wurtzite gallium mononitride (space group P63mc), pair made of Cd replacing Ga and Cd replacing Ga, charge -1, spin 1/2, about Cs symmetry, nucleus: Cd with 4 N at 2.15 to 2.19 Å, part of the defect, 2.19 Å from the atom with the most spin, the higher in isotropic coupling's size of 2 such by PBEsol on HSE06 geometries (remark: the isotropic part lacks core polarization) -> isotropic hyperfine parameter a(¹¹¹Cd) 129 MHz, ¹¹¹Cd dipolar hyperfine constant A_dip (A∥ = A_iso + 2A_dip) -24.3 MHz
tetragonal SrTiO3 (space group I4/mcm), Cd on Ti's site, charge -1, spin 1/2, about C1 symmetry, nucleus: Cd with 6 O at 2.14 to 2.22 Å, part of the defect, 4.38 Å from the atom with the most spin by PBEsol on HSE06 geometries (remark: this charge is never the stable one; some of the distortion may be the host's own; the isotropic part lacks core polarization) -> isotropic hyperfine parameter a(¹¹¹Cd) 45.4 MHz, ¹¹¹Cd dipolar hyperfine constant A_dip (A∥ = A_iso + 2A_dip) -23.4 MHz
zincblende gallium monophosphide, pair made of Cd replacing Ga and H in an interstitial position, charge -1, spin 1/2, about C3v symmetry, nucleus: Cd with 4 P at 2.50 to 2.68 Å, part of the defect, 4.18 Å from the atom with the most spin by r²SCAN on HSE06 geometries (remark: this charge is never the stable one; the isotropic part lacks core polarization) -> isotropic hyperfine parameter a(¹¹¹Cd) -1161 MHz, ¹¹¹Cd dipolar hyperfine constant A_dip (A∥ = A_iso + 2A_dip) -54.4 MHz
MgO (space group Fm-3m), Cd on Mg's site, charge +1, spin 1/2, about D2h symmetry, nucleus: Cd with 6 O at 2.14 to 2.22 Å, part of the defect, 2.14 Å from the atom with the most spin by DD-PBE0 on HSE06 geometries (remark: the isotropic part lacks core polarization) -> isotropic hyperfine parameter a(¹¹¹Cd) 606 MHz, ¹¹¹Cd dipolar hyperfine constant A_dip (A∥ = A_iso + 2A_dip) 62.3 MHz